Computed values

- VMo<sub>2</sub> in I4/mmm: r²SCAN DOS within ~0.2 eV of E<sub>F</sub> 0.484 states/eV per atom, average electron speed at the Fermi level 7.106 10⁵ m/s
- CuTlTe<sub>2</sub> in I-42d: SevenNet-0 (machine-learned potential) Hill-averaged shear modulus G<sub>H</sub> 9.11 GPa, Hill-averaged Young's modulus 25.66 GPa, elastic modulus C<sub>11</sub> 56.90 GPa, elastic modulus C<sub>12</sub> 44.75 GPa, elastic modulus C<sub>13</sub> 42.18 GPa, elastic modulus C<sub>33</sub> 51.61 GPa
- WO3 in P-421m, +1.5% shear strain between [110] and [001]: PBEsol m<sub>e</sub>* 0.33 m0 [experiment: unstrained WO3 (P21/c): electron mass = 0.9 m_e (298 K, approximate value)]
- HfTiGe in P-62m, +2% uniaxial strain along [11-20]: OFR2 DOS within ~0.2 eV of E<sub>F</sub> 0.479 states/eV per atom